Calculated properties

crystal & space group & theory & calculated Eg [eV] \\
\hline
SnGeO4 & P-421m & r2SCAN & 1.3 \\